DFT results

HSE06 hybrid DFT gives substitutional lead on the beryllium site in wurtzite beryllium monoxide (atoms exchanged with reservoirs of the pure elements) (remark: not checked against measurements) a formation energy in the -2 charge state with the Fermi level at the valence band maximum of 26.46 eV.
HSE06 hybrid DFT predicts that a silicon interstitial defect in c-boron nitride (atoms exchanged with reservoirs of the pure elements) (remark: a lower state may be missing; the guest may have taken a host atom's site; not converged with the cell's size; not checked against measurements) has a formation energy in the -1 charge state with the Fermi level at the valence band maximum of 18.49 eV.
r²SCAN with HSE06 band edges gives Rh on Li's site in ferroelectric LiNbO3 in R3c (in the growth that favours it most, with chemical potentials relative to the elements of 0 eV for Rh and -3.02 eV for Li) (remark: an unsure finite-size correction; not checked against measurements) a formation energy in the +5 charge state with the Fermi level at the valence band maximum of -9.63 eV.
r²SCAN with HSE06 band edges predicts that substitutional bismuth on the titanium site in tetragonal barium metatitanate in P4mm, No. 99 (growth conditions chosen to minimise the dopant's formation energy, chemical potentials of -1.72 eV (Bi) and -8.8 eV (Ti) referenced to the elements) (remark: the perfect host is probably unstable at 0 K; not checked against measurements) has a formation energy in the +1 charge state with the Fermi level at the valence band maximum of -1.00 eV, a formation energy in the 0 charge state with the Fermi level at the valence band maximum of 1.04 eV, a formation energy in the -1 charge state with the Fermi level at the valence band maximum of 2.73 eV and a formation energy with the Fermi level at midgap of 0.66 eV.
r²SCAN with HSE06 band edges predicts that substitutional rhenium on the hafnium site in ordered Hf$_{0.5}$Zr$_{0.5}$O$_{2}$ in P2$_{1}$, No. 4 (ordered phase of the alloy, optimal growth conditions for incorporation, chemical potentials of 0 eV (Re) and -6.48 eV (Hf) relative to their elemental references) (remark: an unsure finite-size correction; not checked against measurements) has a formation energy in the -5 charge state with the Fermi level at the valence band maximum of 24.73 eV.
r²SCAN with HSE06 band edges predicts that substitutional ruthenium on the scandium site in cubic scandium sesquioxide in Ia$\bar{3}$, No. 206 (8a site, 6-fold coordinated by O, average neighbour distance 2.12 Å, at the chemical potentials giving the lowest formation energy, μ_Ru = 0 eV and μ_Sc = -6.96 eV referenced to the elements) (remark: not checked against measurements) has a formation energy in the -4 charge state with the Fermi level at the valence band maximum of 20.68 eV and a formation energy with the Fermi level at midgap of 0.72 eV.
HSE06 hybrid DFT predicts that Na on Ga's site in beta-Ga2O3 in C2/m (on the 4i site with 6 O neighbours at a mean 1.99 Å, with the pure elements as reservoirs) (remark: not checked against measurements) has a formation energy in the 0 charge state with the Fermi level at the valence band maximum of 6.03 eV.
r²SCAN with HSE06 band edges gives substitutional chromium on the zirconium site in lead(II) zirconate (PbZrO$_{3}$) in Pbam, No. 55 (growth conditions chosen to minimise the dopant's formation energy, chemical potentials of -3.9 eV (Cr) and -8.27 eV (Zr) referenced to the elements) (remark: not checked against measurements) a formation energy in the -4 charge state with the Fermi level at the valence band maximum of 13.34 eV and a formation energy with the Fermi level at midgap of 0.20 eV.
r²SCAN with HSE06 band edges predicts that interstitial Co in ZrSiO4 in I41/amd (in the growth that favours it most, with chemical potentials relative to the elements of 0 eV for Co) (remark: a lower state may be missing; not converged with the cell's size; an unsure finite-size correction; not checked against measurements) has a formation energy in the +4 charge state with the Fermi level at the valence band maximum of -5.03 eV.
r²SCAN+rVV10 with HSE06 band edges + a hydrogenic model with r²SCAN's band mass gives Br on Te's site in BiSbTe3 in P2/m (an ordered alloy, on the 1e site with 2 Sb + 4 Bi neighbours at a mean 3.23 Å, in the growth that favours it most, with chemical potentials relative to the elements of -1.08 eV for Br and -0.22 eV for Te) (remark: an unsure finite-size correction; not checked against measurements) a formation energy in the 0 charge state with the Fermi level at the valence band maximum of 0.61 eV.
r²SCAN with HSE06 band edges gives Gd on Al's site in Al7BN8 in Cm (an ordered alloy, on the 4b site with 4 N neighbours at a mean 1.90 Å, in the growth that favours it most, with chemical potentials relative to the elements of -1.4 eV for Gd and -0.98 eV for Al) (remark: the host itself is unstable; the chemical potentials are unsure; not converged with the cell's size; the guest's 4f shell is frozen; not checked against measurements) a formation energy in the +2 charge state with the Fermi level at the valence band maximum of 0.78 eV, a formation energy in the 0 charge state with the Fermi level at the valence band maximum of 2.31 eV, a formation energy in the -1 charge state with the Fermi level at the valence band maximum of 6.67 eV, a formation energy in the -2 charge state with the Fermi level at the valence band maximum of 11.53 eV, a formation energy in the -3 charge state with the Fermi level at the valence band maximum of 17.27 eV and a formation energy with the Fermi level at midgap of 2.31 eV.
HSE06 hybrid DFT gives substitutional tungsten on the lanthanum site in rhombohedral lanthanum aluminium oxide (atoms exchanged with reservoirs of the pure elements) (remark: a hybrid suits this metal reservoir poorly; not checked against measurements) a formation energy in the -2 charge state with the Fermi level at the valence band maximum of 19.33 eV.
HSE06 hybrid DFT predicts that a gold interstitial defect in ferroelectric lithium metatantalate in R3c, No. 161 (atoms exchanged with reservoirs of the pure elements) (remark: a lower state may be missing; an unsure finite-size correction; the guest may have taken a host atom's site; not checked against measurements) has a formation energy in the +5 charge state with the Fermi level at the valence band maximum of -6.87 eV.
r²SCAN with HSE06 band edges predicts that Sc on C's site in Si2CN4 in Aea2 (with chemical potentials relative to the elements of -4.75 eV for Sc and 0 eV for C) (remark: the host itself is unstable; the chemical potentials are unsure; not converged with the cell's size; an unsure finite-size correction; not checked against measurements) has a formation energy in the +3 charge state with the Fermi level at the valence band maximum of 0.93 eV, a formation energy in the -4 charge state with the Fermi level at the valence band maximum of 24.32 eV and a formation energy in the -5 charge state with the Fermi level at the valence band maximum of 30.32 eV.
r²SCAN with HSE06 band edges gives substitutional platinum on the gallium site in ordered Ga$_{0.875}$Al$_{0.125}$As in F$\bar{4}$3m, No. 216 (ordered alloy, 4a site coordinated by 4 As at an average distance of 2.46 Å, under the growth conditions most favorable for this defect, Δμ_Pt = -1.24 eV and Δμ_Ga = -0.64 eV relative to the elemental phases) (remark: not checked against measurements) a formation energy in the 0 charge state with the Fermi level at the valence band maximum of 2.51 eV, a formation energy in the -1 charge state with the Fermi level at the valence band maximum of 3.33 eV, a formation energy in the -2 charge state with the Fermi level at the valence band maximum of 4.60 eV and a formation energy with the Fermi level at midgap of 2.51 eV.
HSE06 hybrid DFT gives Rh on Mg's site in MgAl2O4 spinel in Fd-3m (with the pure elements as reservoirs) (remark: a hybrid suits this metal reservoir poorly; not checked against measurements) a formation energy in the -1 charge state with the Fermi level at the valence band maximum of 11.56 eV and a formation energy in the -3 charge state with the Fermi level at the valence band maximum of 24.97 eV.
r²SCAN+rVV10 with HSE06 band edges predicts that a silver interstitial defect in cubic zinc telluride (at the chemical-potential limit giving the lowest formation energy, Δμ(Ag) = 0 eV (elemental reference)) (remark: a lower state may be missing; the guest may have taken a host atom's site; not checked against measurements) has a formation energy in the -1 charge state with the Fermi level at the valence band maximum of 4.14 eV.
r²SCAN with HSE06 band edges gives Pd on Pb's site in tetragonal PbTiO3 in P4mm (in the growth that favours it most, with chemical potentials relative to the elements of 0 eV for Pd and -1.49 eV for Pb) (remark: not checked against measurements) a formation energy in the 0 charge state with the Fermi level at the valence band maximum of 1.02 eV, a formation energy in the -1 charge state with the Fermi level at the valence band maximum of 3.31 eV, a formation energy in the -2 charge state with the Fermi level at the valence band maximum of 5.51 eV and a formation energy with the Fermi level at midgap of 1.02 eV.
r²SCAN with HSE06 band edges predicts that K on Zn's site in MgZn7Se8 in F-43m (an ordered alloy, on the 4b site with 4 Se neighbours at a mean 2.47 Å, in the growth that favours it most, with chemical potentials relative to the elements of -2.18 eV for K and -1.56 eV for Zn) (remark: not converged with the cell's size; not checked against measurements) has a formation energy in the +1 charge state with the Fermi level at the valence band maximum of 2.39 eV, a formation energy in the -1 charge state with the Fermi level at the valence band maximum of 3.02 eV and a formation energy with the Fermi level at midgap of 1.78 eV.
r²SCAN+rVV10 with HSE06 band edges predicts that H on As's site in Al2SbAs in P-4m2 (an ordered alloy, in the growth that favours it most, with chemical potentials relative to the elements of -0.71 eV for H and -1.22 eV for As) (remark: the defect may not keep this charge in a larger cell; not checked against measurements) has a formation energy in the -2 charge state with the Fermi level at the valence band maximum of 5.55 eV.
r²SCAN with HSE06 band edges gives a silver interstitial defect in sphalerite zinc monoselenide (at the chemical-potential limit giving the lowest formation energy, Δμ(Ag) = 0 eV (elemental reference)) (remark: a lower state may be missing; not checked against measurements) a formation energy in the +1 charge state with the Fermi level at the valence band maximum of 0.38 eV and a formation energy with the Fermi level at midgap of 1.59 eV.
r²SCAN with HSE06 band edges predicts that a molybdenum interstitial defect in rutile titanium(IV) oxide (at the chemical-potential limit giving the lowest formation energy, Δμ(Mo) = 0 eV (elemental reference)) (remark: a lower state may be missing; the guest may have taken a host atom's site; not checked against measurements) has a formation energy in the +4 charge state with the Fermi level at the valence band maximum of -9.00 eV.
r²SCAN with HSE06 band edges + a hydrogenic model with r²SCAN's band mass predicts that substitutional tellurium on the phosphorus site in zincblende gallium monophosphide (growth conditions chosen to minimise the dopant's formation energy, chemical potentials of -0.89 eV (Te) and -1.05 eV (P) referenced to the elements) (remark: not checked against measurements) has a formation energy in the 0 charge state with the Fermi level at the valence band maximum of 1.95 eV.
HSE06 hybrid DFT gives Na on Ga's site in GaAl3P4 in P-43m (an ordered alloy, with the pure elements as reservoirs) (remark: not converged with the cell's size; not checked against measurements) a formation energy in the +1 charge state with the Fermi level at the valence band maximum of 3.51 eV.
r²SCAN+rVV10 with HSE06 band edges predicts that a tungsten interstitial defect in galena (lead monosulfide) in Fm$\bar{3}$m, No. 225 (at the chemical-potential limit giving the lowest formation energy, Δμ(W) = -0.07 eV (elemental reference)) (remark: a lower state may be missing; not checked against measurements) has a formation energy in the +5 charge state with the Fermi level at the valence band maximum of 1.74 eV, a formation energy in the +4 charge state with the Fermi level at the valence band maximum of 1.86 eV, a formation energy in the +3 charge state with the Fermi level at the valence band maximum of 2.54 eV and a formation energy with the Fermi level at midgap of 3.47 eV.
r²SCAN with HSE06 band edges gives interstitial N in Aurivillius-phase SrBi2Ta2O9 in Cmc21 (in the growth that favours it most, with chemical potentials relative to the elements of -1.03 eV for N) (remark: a lower state may be missing; an unsure finite-size correction; not checked against measurements) a formation energy in the +5 charge state with the Fermi level at the valence band maximum of -4.92 eV.
r²SCAN+rVV10 with HSE06 band edges gives a phosphorus interstitial defect in ordered Mg$_{0.75}$Cd$_{0.25}$Te in P$\bar{4}$3m, No. 215 (ordered alloy, under the most favorable growth conditions for the defect, Δμ_P = -0.01 eV relative to the elemental phase) (remark: a lower state may be missing; the defect may not keep this charge in a larger cell; an unsure finite-size correction; not checked against measurements) a formation energy in the +4 charge state with the Fermi level at the valence band maximum of 1.54 eV.
r²SCAN+rVV10 with HSE06 band edges predicts that substitutional cerium on the molybdenum site in rhombohedral moly disulfide (growth conditions chosen to minimise the dopant's formation energy, chemical potentials of -6.04 eV (Ce) and -2.77 eV (Mo) referenced to the elements) (remark: not checked against measurements) has a formation energy in the -1 charge state with the Fermi level at the valence band maximum of 4.50 eV, a formation energy in the -2 charge state with the Fermi level at the valence band maximum of 5.02 eV, a formation energy in the -3 charge state with the Fermi level at the valence band maximum of 6.81 eV and a formation energy with the Fermi level at midgap of 3.60 eV.
r²SCAN with HSE06 band edges gives substitutional antimony on the indium site in ordered In$_{0.5}$Al$_{0.5}$P in P$\bar{4}$m2, No. 115 (growth conditions chosen to minimise the dopant's formation energy, chemical potentials of 0 eV (Sb) and -0.76 eV (In) referenced to the elements) (remark: not checked against measurements) a formation energy in the +2 charge state with the Fermi level at the valence band maximum of -0.43 eV, a formation energy in the +1 charge state with the Fermi level at the valence band maximum of 0.47 eV, a formation energy in the 0 charge state with the Fermi level at the valence band maximum of 1.81 eV, a formation energy in the -1 charge state with the Fermi level at the valence band maximum of 3.96 eV, a formation energy in the -2 charge state with the Fermi level at the valence band maximum of 6.31 eV and a formation energy with the Fermi level at midgap of 1.61 eV.
r²SCAN with HSE06 band edges gives substitutional bromine on the oxygen site in yttrium aluminum garnet (Y$_{3}$Al$_{5}$O$_{12}$) (growth conditions chosen to minimise the dopant's formation energy, chemical potentials of -2.37 eV (Br) and -5.5 eV (O) referenced to the elements) (remark: an unsure finite-size correction; not checked against measurements) a formation energy in the +5 charge state with the Fermi level at the valence band maximum of -2.47 eV, a formation energy in the +4 charge state with the Fermi level at the valence band maximum of -2.39 eV and a formation energy in the +3 charge state with the Fermi level at the valence band maximum of -1.87 eV.
r²SCAN with HSE06 band edges predicts that substitutional iridium on the copper site in cuprite (red copper oxide) (growth conditions chosen to minimise the dopant's formation energy, chemical potentials of 0 eV (Ir) and 0 eV (Cu) referenced to the elements) (remark: not converged with the cell's size; not checked against measurements) has a formation energy in the +2 charge state with the Fermi level at the valence band maximum of 1.02 eV.
r²SCAN with HSE06 band edges predicts that interstitial Ti in Zn2SnO4 in P4122 (in the growth that favours it most, with chemical potentials relative to the elements of -4.46 eV for Ti) (remark: a lower state may be missing; an unsure finite-size correction; the guest may have taken a host atom's site; not checked against measurements) has a formation energy in the +4 charge state with the Fermi level at the valence band maximum of -7.33 eV and a formation energy with the Fermi level at midgap of -0.79 eV.